| formula | symmetry | method | result |
|---|---|---|---|
| Ca$_3$Zn$_2$As$_4$ | C2/m, monoclinic | DFT (r2SCAN) | elastic stiffness constant C$_{44}$ 41.9 GPa; elastic stiffness constant C$_{55}$ 35.7 GPa; elastic stiffness constant C$_{66}$ 25.9 GPa; elastic stiffness constant C$_{15}$ 2.3 GPa; elastic stiffness constant C$_{25}$ -0.2 GPa; elastic stiffness constant C$_{35}$ 10.2 GPa |
| CaLa$_3$Zn$_2$ | Pmc2$_1$, orthorhombic | DFT (r2SCAN) | elastic stiffness constant C$_{44}$ 15.9 GPa; elastic stiffness constant C$_{55}$ 22.7 GPa; elastic stiffness constant C$_{66}$ 20.4 GPa |
| Cu2V3(P5TeO20)(PO4) | P1 | r2SCAN+U | elastic stiffness constant C$_{11}$ 193 GPa; elastic stiffness constant C$_{12}$ 67.6 GPa; elastic stiffness constant C$_{13}$ 73.8 GPa; elastic stiffness constant C$_{22}$ 158 GPa; elastic stiffness constant C$_{23}$ 53.7 GPa; elastic stiffness constant C$_{33}$ 187 GPa |
| Zr$_4$Ag | I4/mmm, tetragonal | DFT (r2SCAN) | elastic stiffness constant C$_{11}$ 160 GPa; elastic stiffness constant C$_{12}$ 46.4 GPa; elastic stiffness constant C$_{13}$ 85.4 GPa; elastic stiffness constant C$_{33}$ 129 GPa; elastic stiffness constant C$_{44}$ 57.9 GPa; elastic stiffness constant C$_{66}$ 28.3 GPa |